{"formula": "Sc2Te3", "sg": "P2_1/m", "case": "(010) face, 6.1 Å film", "xc": "WC", "VBM depth below vacuum [eV]": 5.14}
{"formula": "AlIn2Sc5", "sg": "I4/mmm", "case": "(100) face, 11.1 Å film", "xc": "HISS", "density of electronic states g(E) within roughly 0.2 eV on either side of the Fermi level [states/eV per atom]": 0.770}
{"formula": "In4ScYN6", "sg": "C2/m", "xc": "PET-MAD-S 1.6 (machine-learned potential)", "Hill-averaged shear modulus G_H [GPa]": 101.1, "Young's modulus (Voigt–Reuss–Hill average) [GPa]": 253.5, "highest zone-center phonon frequency of the computed cell [cm^-1]": 590.4, "ΔE_mix vs. Immm ScIn2N3 and Immm YIn2N3 [meV/atom]": 3.499, "ν_H": 0.253, "aggregate compressional wave velocity V_P [km/s]": 6.437}
{"formula": "Ca2MgSbBi", "sg": "Cmc2_1", "xc": "GGA-PBEsol", "Hill-averaged shear modulus G_H [GPa]": 23.23, "Young's modulus (Voigt–Reuss–Hill average) [GPa]": 57.24, "ν_H": 0.232, "aggregate compressional wave velocity V_P [km/s]": 3.680, "speed of sound (shear waves, polycrystal) [km/s]": 2.174, "θ_D^el [K]": 232.3}
{"formula": "Al5GaMn4", "sg": "C2/m", "case": "(100) face, 11.8 Å film", "xc": "GGA-PBEsol", "density of electronic states g(E) within roughly 0.2 eV on either side of the Fermi level [states/eV per atom]": 0.801, "spin polarization near E_F [%]": -13.31, "largest single-site spin moment (m_max) [μ_B]": 2.987}
{"formula": "Co7Mn3", "sg": "P4/mmm", "xc": "GGA-PBEsol", "remark": "not the ground state; doubtful; without LO-TO splitting", "highest-frequency Γ mode without LO–TO splitting [cm^-1]": 302}
{"formula": "PdPtTe2Se2", "sg": "P2_1/c", "case": "Cl on the Se site (Cl_{Se}), 1 in 8", "xc": "optPBE-vdW", "remark": "doubtful: it includes the strain energy of another functional's geometry", "substitution energy E_sub [eV]": -0.43}
{"formula": "Cu6CaAs2", "sg": "P4/mmm", "case": "neutral As self-interstitial (As_{i}), 36-atom cell", "xc": "GGA-PBEsol", "density of electronic states g(E) within roughly 0.4 eV on either side of the Fermi level [states/eV per atom]": 0.324}
{"formula": "VMoO5", "sg": "P4/n", "case": "Ta substituting for Mo, 1 in 4", "xc": "HSE06 hybrid DFT", "remark": "doubtful", "substitution energy E_sub [eV]": -1.52}
{"formula": "Au4Sr5Ge", "sg": "P4/mmm", "xc": "HISS", "density of electronic states g(E) within roughly 0.4 eV on either side of the Fermi level [states/eV per atom]": 0.481}
{"formula": "Cu2Rh", "sg": "P-3m1", "case": "Ag on the Rh site (Ag_{Rh}), 1 in 9", "xc": "PBEsol+DMFT", "largest persistent d-electron local moment in the paramagnet [μ_B]": 0.173, "maximum instantaneous local moment of a d shell [μ_B]": 1.230}
{"formula": "GeS", "sg": "P6_3mc", "case": "two-dimensional crystal, 1 layer", "xc": "HSE06 hybrid DFT", "remark": "doubtful: it includes the strain energy of another functional's geometry", "ΔH_f [eV/atom]": -0.18}